First-principles data

HSE06 ΔSCF on r²SCAN+rVV10 geometries run on OH-terminated α-cristobalite SiO2(101) bearing 4.9 single Si–OH groups per square nanometer, C atom (in C8H11O2Si; bonded to 2 C and Si) of the adsorbed product of the step O-H* + SiPh(OMe)3 → O-SiPh(OMe)2* + MeOH, surface coverage 0.61 nm⁻² (remark: its lab check passed, but had no case like this; the product may have lower forms) finished: BE(C 1s) relative to E_vac of the surface prior to adsorption (single-line experimental calibration) = 289.99 eV
PBEsol ΔSCF on r²SCAN+rVV10 geometries run on bare monoclinic HfO2(-111), C atom (bonded to 3 H and O) of intact adsorbed MeOH, coverage 0.76 per nm² (remark: its lab check passed, but had no case like this) finished: BE(C 1s) relative to E_vac of the surface prior to adsorption (single-line experimental calibration) = 291.73 eV